Simulation summary

VTe4 in P4/mcc, #124; r2SCAN+rVV10; net moment: 0.00 μB/atom
Cs2BeO2 in P2_1/c, #14; r2SCAN; density: 4.59 g/cm³; energy above competing phases: -22 meV/atom; cohesive energy: 4.13 eV/atom
ordered ZnTe0.5S0.5 in Cm, #8; r2SCAN; net moment: 0.00 μB/atom
Na6OTe2 in P-3m1, #164; r2SCAN+rVV10; energy of formation: -1.18 eV/atom
HfZn2Sn in P4/mmm, #123; r2SCAN; shear modulus: 60 GPa; Young's modulus: 152 GPa
Zr2Ti3Ge4 in Pnma, #62; r2SCAN; density: 6.67 g/cm³; energy above competing phases: -84 meV/atom; cohesive energy: 5.44 eV/atom; states at Fermi level: 0.51 per eV per atom
Y3Fe2Si3 in Cmcm, #63, (010)-oriented surface; r2SCAN; surface energy: 1.05 J/m2
Li2ZnSnTe4 in I-42m, #121; HSE06; computed least direct gap: 1.39 eV
Sc4Ir3 in R-3, #148, (11-20)-oriented surface; r2SCAN; work function: 3.06 eV
Y2ZnSi3 in Fddd; r2SCAN; net moment: 0.00 μB/atom
Ni5GaP in P4/mmm, #123; r2SCAN; bulk modulus: 207 GPa
L12 CoPt3, (221)-oriented surface; r2SCAN; surface energy: 1.97 J/m2
CdAs2 in I4_122, #98, (411)-oriented surface; r2SCAN+rVV10; surface energy: 0.70 J/m2
La6MoO12 in R-3, #148; r2SCAN, at 300 K with vibrations; volume at 300 K with vibrations by r2SCAN: 16.18 Å³ per atom
NiRh2S4 in C2/m, #12; r2SCAN; volume: 16.2 Å³/atom
Ti4TaN4 in I4/m, #87; r2SCAN; volume: 10.6 Å³/atom
BaPd2InSn in P4/nmm, (112) surface; r2SCAN; surface energy: 0.76 J/m2
FeSbO4 in I4_1md, #109; r2SCAN+U; volume: 11.1 Å³/atom
BaS2 in C2/c, #15; r2SCAN; shear modulus: 14 GPa; Young's modulus: 38 GPa
TiCuSn in P6_3mc, #186; r2SCAN; bulk modulus: 102 GPa
La2Co2O3S2 in I4/mmm, #139, (101)-oriented surface; r2SCAN; surface energy: 0.86 J/m2
monoclinic Cu2GeS3 in Cc, #9; the RPA on formation and cohesion (on r2SCAN's orbitals); cohesive energy by the RPA: 3.51 eV per atom; formation energy by the RPA: -0.42 eV per atom; vs lab value: formation enthalpy = -213.7 kJ/mol (298 K, EMF)
Rb2SnO2 in P212121; r2SCAN; bulk modulus: 20 GPa
ZrCl4 in P2/c, #13, (101)-oriented surface; r2SCAN+rVV10; surface energy: 0.21 J/m2